First-principles data

[transition-state theory on HSE06-D3(BJ)//r²SCAN+rVV10] amorphous SiO2 with 4.1 OH per nm², reaction [C4H12NSi]* + CoCp(CO)2 → [C4H12NSi]Co(C5H5)(CO)* + CO (CoCp(CO)2 = dicarbonyl(cyclopentadienyl)cobalt) at a full inhibitor layer of bis(dimethylamino)dimethylsilane (bound by SiMe2(NMe2)2 + H* → SiC4H12N* + C2H7N; 2.1 per nm²), 1.45 nm² cell, gas at 10 Pa (remark: not checked against measurements; its electronic state is in doubt; one patch of a glass that a learned potential made; the slab has a lower form; with estimated vibrations): Arrhenius activation energy at 250 °C, relative to the adsorbed state = 2.03 eV, lg(k/s⁻¹) for the reaction starting from the adsorbed state, 250 °C = -6.8, log10 of the reverse rate constant in s⁻¹ at 250 °C = 11.3, log10 of the reactive sticking coefficient at 250 °C = -18.7
[transition-state theory on optB88-vdW//r²SCAN+rVV10] clean TiN(100) surface, reaction MoCl5 → MoCl4* + Cl* at a full inhibitor layer of benzoic acid (bound by PhCOOH → C7H5O2* + ½ H2; 5.6 per nm²), less one molecule per cell,, 1.78 nm² supercell, gas pressure 10 Pa (remark: not checked against measurements; each molecule is taken to wait as the bound ion; from a constrained structure, not a true saddle; the adsorbed precursor is ionized, so this holds only at about one per cell; the top may be a constrained point on the way into the layer; with estimated vibrations): Arrhenius activation energy at 400 °C, relative to the adsorbed state = 3.32 eV, lg(k/s⁻¹) for the reaction starting from the adsorbed state, 400 °C = -13.7
[transition-state theory on HSE06-D3(BJ)//r²SCAN+rVV10] amorphous HfO2 substrate with 6.7 OH sites per square nanometer bearing the surface-bound WCl4 and Cl fragments of a dissociated WCl5 molecule, reaction WCl4* + H2 → WHCl3* + HCl, 1.19 nm² supercell, gas pressure 10 Pa (remark: not checked against measurements; one patch of a glass that a learned potential made): Arrhenius activation energy at 250 °C, relative to the adsorbed state = 1.23 eV, lg(k/s⁻¹) for the reaction starting from the adsorbed state, 250 °C = -1.2, log10 of the reverse rate constant in s⁻¹ at 250 °C = 9.0, −k_B d ln k_des/d(1/T) of the gaseous product at 250 °C = 0.41 eV, log10(k_des/s⁻¹) of the gaseous product at 250 °C = 11.0, log10 of the reactive sticking coefficient at 250 °C = -14.5
[transition-state theory on r²SCAN+rVV10] pristine Cu(111), reaction TiBr4 → TiBr3* + Br* at a full inhibitor layer of aniline (bound by aniline → C6H6N* + ½ H2; 5.4 per nm²), 1.48 nm² supercell, gas pressure 10 Pa (remark: not checked against measurements; a surface atom is drawn up, over an unknown barrier; from a constrained structure, not a true saddle; the inhibitors move aside, over an unknown barrier; the top may be a constrained point on the way into the layer; the top of the way in, as none of the reaction's own was located; with estimated vibrations): Arrhenius activation energy at 400 °C, relative to the adsorbed state = 2.75 eV, log10(A / s⁻¹) for the reaction from the adsorbed state at 400 °C = 13.1, lg(k/s⁻¹) for the reaction starting from the adsorbed state, 400 °C = -7.5, lg(r_f / s⁻¹) per site, reverse reaction excluded, T = 400 °C = -18.3
[transition-state theory on rev-vdW-DF2//r²SCAN+rVV10] bare Ru(0001), reaction Hf(MeCp)2Me2 → HfC7H10* + C6H7* + CH3* (in which further bonds part too; Hf(MeCp)2Me2 = dimethylbis(methylcyclopentadienyl)hafnium), 1.57 nm² cell, gas at 10 Pa (remark: this method missed its lab check on sticking probabilities; a higher saddle may lie on the way; a lower path may exist; other bonds change too; the adsorbed molecule has a nearly broken bond; the saddle may be that of another motion): Arrhenius activation energy at 250 °C, relative to the adsorbed state = 0.08 eV, lg(k/s⁻¹) for the reaction starting from the adsorbed state, 250 °C = 12.3